{"formula": "F at an interstitial site in amorphous InGaZnO₄ formed by cooling at 3 K/ps", "case": "net charge -1, twofold-coordinated fluoride, Ga–F = 1.94 Å, In–F = 2.17 Å", "xc": "DFT-r2SCAN", "remark": "a learned potential made the glass", "maximum harmonic wavenumber ν̃_max of the defect atoms, host held fixed [cm-1]": 384, "Bader charge on that F atom [e]": -0.79}